Simulation summary

DFT-PBE run on SrMg2N2 in P-3m1, No. 164, Sb-on-Mg substitution, 12.5% Sb (remark: doubtful) finished: net spin magnetisation per cell = 0.111 μ_B, largest local spin magnetic moment μ_spin = 0.017 μ_B
DFT-PBE run on TiTaGe2 in Amm2, (010) surface, 9.1 Å film finished: E_surf = 1.59 J/m²